r2SCAN+rVV10 run on SiMe3F adsorbed on bare Ge(100), with buckled dimers (p(2×2)), 0.78 intact molecules per nm² finished: deformation energy of the surface = 0.02 eV, deformation energy of the adsorbate = 0.04 eV, interaction energy of the deformed adsorbate and surface = -0.63 eV, nonlocal dispersion term of the adsorption energy = -0.31 eV
r2SCAN+rVV10//rev-vdW-DF2 run on CH3CHCH* → CH3CCH* + H* on Hf/N-terminated HfN(100) (remark: not checked against measurements; the program warned about an electronic state) finished: reaction energy (each species adsorbed separately) = 0.14 eV
DD-r2SCAN run on alpha-quartz silica (P3_221, No. 154), Zn-on-Si substitution (Zn_Si), total magnetic moment 2 μB for q = +2 and 1 μB for q = +1 (remark: it has rearranged away from the named sites; the same atoms are lower as another defect; the spin is unsure; such values missed their lab check) finished: relaxation energy (charge +2, from the geometry of charge +1) = 1.55 eV, Huang Rhys factor (charge +2, from the geometry of charge +1) = 60, effective phonon energy (charge +2, along the +2/+1 configuration coordinate) = 21 meV, relaxation energy (charge +1, from the geometry of charge +2) = 1.80 eV, Huang Rhys factor (charge +1, from the geometry of charge +2) = 64, effective phonon energy (charge +1, along the +2/+1 configuration coordinate) = 24 meV
r2SCAN+rVV10 run on bare W(110), bis(tert-butylimido)bis(dimethylamido)molybdenum adsorbed on a full inhibitor layer of acetic acid (bound by AcOH → C2H3O2* + ½ H2; 7.4 per nm²), less one molecule per cell,, 1.48 nm² cell finished: shortest distance from the molecule's H to an inhibitor's H = 2.34 Å, height of the precursor's Mo above the undisturbed layer's top heavy atom = 4.7 Å, net Bader charge of the adsorbed molecule = 0.00 e
r2SCAN+rVV10 run on 180° ferroelectric domain wall parallel to (010) in the polar orthorhombic (Pca2_1) phase of HfO2, tetragonal pattern unchanged across the wall, polar layers staggered by half a cell, nonpolar axes a and b strained by 0% and -1.5%, respectively finished: mean bond length of Hf (inside a domain) = 2.137 Å, mean bond length of Hf (at the wall) = 2.172 Å, mean bond length of Hf (at the moving wall's transition state) = 2.122 Å
rev-vdW-DF2 run on (100) facet of NiAl, Al-terminated, with adsorbed Al atoms, in-plane cell area 1.0 nm² (remark: not checked against measurements; lies above a mixture of thinner and denser layers in rev-vdW-DF2) finished: mean formation energy per adsorbate (10.0 per nm², against Al(s)) = -0.17 eV
rev-vdW-DF2//r2SCAN+rVV10 run on bare Ru(0001), reaction Ru(dmbd)(CO)3 → C9H9O3Ru* + H* (dissociative adsorption; dmbd = 2,3-dimethylbutadiene), 1.01 nm² cell (remark: r2SCAN+rVV10 missed its lab check on barriers; a lower path may exist) finished: activation barrier (from the adsorbed state) = 1.30 eV, transition-state energy (relative to the separated reactants) = -2.06 eV
r2SCAN+rVV10 run on polar o-ZrO2 with 3.12% of the cations replaced by Si, fully relaxed, single Zr31SiO64 SQS finished: effective coordination number of Si = 4.9, mean bond length of Si = 1.789 Å, effective coordination number of Zr = 6.6, mean bond length of Zr = 2.139 Å, effective coordination number of O = 3.2, mean bond length of O = 2.117 Å
HSE run on IGZO (P2/m, No. 10), Li–H complex (Li_Zn–H_i), ordered cation sublattice, most stable configuration taken separately for each charge state (remark: the supercell may bias an open shell's anisotropy; not checked against measurements) finished: lowest principal value of the elastic dipole (positive if it expands the crystal) (charge +1, Fermi level at the valence band top) = -0.7 eV, middle principal value of the elastic dipole (positive if it expands the crystal) (charge +1, Fermi level at the valence band top) = 1.7 eV, highest principal value of the elastic dipole (positive if it expands the crystal) (charge +1, Fermi level at the valence band top) = 7.1 eV
scalar-relativistic r2SCAN run on molybdenum–hafnium neutral-atom pair in isolation, lowest-energy spin-unrestricted solution found finished: expectation value of S² (1.4 Å apart) = 0.00, expectation value of S² (1.5 Å apart) = 0.00, expectation value of S² (1.6 Å apart) = 2.00, expectation value of S² (1.8 Å apart) = 2.01, expectation value of S² (2 Å apart) = 2.09, expectation value of S² (2.2 Å apart) = 2.34
HSE06 ΔSCF on r2SCAN+rVV10 geometries run on hydroxylated α-Al2O3(1-102), with 4.1 terminal OH and 4.1 bridging OH per nm², surface O atom (bonded to Al, and to Si of the adsorbate; accepting an H bond from O; level with the adsorbate-free surface's top heavy atom) beside the adsorbed product of the step O-H* + SiMe3(NMe2) → O-SiMe3* + HNMe2, coverage 0.82 per nm² (remark: its lab check passed, but had no case like this; the product may have lower forms) finished: core-level O 1s binding energy (from the vacuum level of the adsorbate-free surface, calibrated to one measured line) = 535.21 eV, core-level O 1s binding-energy shift (relative to the substrate's own line) = -0.55 eV
r2SCAN+rVV10//rev-vdW-DF2 run on reaction Si(CH3)(OCH(CH2N(CH3)2)(CH3))* → dmap* + SiCH3* on Ni(111), dmap: 1-dimethylamino-2-propoxide (remark: not checked against measurements) finished: reaction energy (each species adsorbed separately) = -0.17 eV
optB88-vdW//rev-vdW-DF2 run on Ti(C2H4)Br3 dissociation into TiBr3 and C2H4 on the Al-terminated (110) surface of γ-TiAl (remark: this method puts whole depositions too far uphill) finished: reaction energy (each species adsorbed separately) = 0.54 eV
GGA-PBEsol run on bcc W(110)/melt-quenched Ta2N/bcc W(110) junction with a Ta2N thickness of about 10 Å, small samples, N = 3, lowest-energy one taken, film stack named from the bottom layer upward, close-packed directions parallel (remark: the same calculation in r2SCAN missed its lab check; a learned potential made the glass; the film is partly ordered) finished: rigid work of separation (at the weakest rigid cut) = 5.49 J/m², relaxed work of separation (at the weakest rigid cut) = 4.22 J/m², rigid work of separation (between the lower W and the Ta2N) = 6.37 J/m², rigid work of separation (between the Ta2N and the upper W) = 6.03 J/m²
r2SCAN+rVV10 run on hydroxylated bixbyite In2O3(111) with 3.4×10¹⁴ cm⁻² bridging OH groups, reaction O-InMe2* + O → O-InMe(CH2)* + OH (hydrogen abstraction by a radical; following O-H* + InMe3 → O-InMe2* + CH4; the grafted In is bonded to one O and one OH of the surface), A = 1.78 nm² per surface cell (remark: not checked against measurements) finished: reaction energy (from the separated reactants to the separated products) = -0.24 eV
HSE06 on r2SCAN geometries run on amorphous In-Ga-Zn oxide (In:Ga:Zn = 10:1:1), O atom (bonded to 3 In and 1 Zn; 2.78 Å from the defect) at an O vacancy (charge +2; the missing O was bonded to 3 In and 1 Zn; nearest metals Zn at 2.1 Å, In at 2.2 Å, In at 2.3 Å, In at 2.3 Å and Ga at 3.4 Å) (remark: such values missed their lab check; a learned potential made the glass) finished: quadrupole coupling C_Q of ¹⁷O = 3.46 MHz
r2SCAN+rVV10 run on bare Si(001)-2×1 surface with one Sb atom occupying the closest equivalent top-layer position that has no bond to the site, reaction AsH3(g) → AsH2* + H* (dissociative adsorption) at the two atoms of one dimer (bare Si and bare Si), A = 2.36 nm² per surface cell finished: length of the new As-Si bond in the product = 2.38 Å, length of the new H-Si bond in the product = 1.49 Å
harmonic transition-state theory on RPBE//rev-vdW-DF2 run on Mo(H2O)N* dissociation to MoN* + H2O* on β-Mo2N(001) (Mo/N termination) finished: log10 of the forward rate constant in s⁻¹ (200 °C) = 6.5, log10 of the forward rate constant in s⁻¹ (300 °C) = 7.6, log10 of the forward rate constant in s⁻¹ (400 °C) = 8.4, log10 of the backward rate constant in s⁻¹ (300 °C, per site at unit coverages) = 11.3
DD-PBE0 on HSE06 geometries run on rutile germanium dioxide, vacancy–vacancy complex (V_Ge–V_O), charge -1, spin 1/2, about Cs symmetry, nucleus: Ge with 6 O at 1.75 to 1.99 Å, 4.3 Å from the atom with the most spin finished: quadrupole coupling eQVzz/h of ⁷³Ge = 25.4 MHz, net spin on the atom (in its Voronoi cell) = -0.001 electrons
HSE run on SiO2 on Si0.75Ge0.25(001) strained to Si, Si dangling bond (backed by two Si and one Ge, a centre of the Pb family) near the interface, 0.9 Å into the Si0.75Ge0.25 from interface 1, total charge -1, reaction: Si-H → H in one of that atom's back bonds (remark: one path at one site in one model; a carrier stays in the bands, so the reacting atoms have another charge; this method missed its lab check) finished: forward barrier = 1.77 eV, reverse barrier = 0.07 eV, reaction energy (final less initial state) = 1.71 eV
PBE0-D3(BJ) run on gas-phase reaction Sb(NMe2)3 + H2O → Sb(NMe2)2(OH) + HNMe2 finished: magnitude of the transition state's imaginary frequency = 854 cm-1, O-H distance in the transition state (breaking bond) = 1.275 Å, Sb-N distance in the transition state (breaking bond) = 2.198 Å, N-H distance in the transition state (forming bond) = 1.211 Å, Sb-O distance in the transition state (forming bond) = 2.498 Å
ωB97M-V//ωB97X-D3(BJ) run on the gas-phase dissociative electron attachment e⁻ + NbBr4 → NbBr3 + Br⁻ (remark: not checked against measurements) finished: thermochemical threshold energy at 0 K = 0.09 eV
CCSD(T)//ωB97X-D3(BJ) run on gaseous PbI3, name: lead triiodide (remark: not checked against measurements; probably a little low, as the bonds to iodine come out too short) finished: vertical electron affinity = 3.70 eV, anion vertical detachment energy = 4.32 eV
r2SCAN+rVV10 run on magnesium- and zirconium-codoped wurtzite AlN, with 16.7% and 16.7% of cation sites occupied, respectively, (0001) film, equibiaxial strain -1%, one SQS realization, cell contents Al32Mg8Zr8N48 (remark: not checked against measurements) finished: static permittivity perpendicular to c (at fixed strain) = 9.37, static permittivity along c (at fixed strain) = 12.27